Simulation summary

[DFT (PBE)] FeLa2MoSi2 (No. 115): density of states within about 0.2 eV of the Fermi energy = 1.139 states/eV per atom, DOS spin polarization near EF = -23.25 %, maximum spin magnetic moment on a single atom = 2.120 Bohr magnetons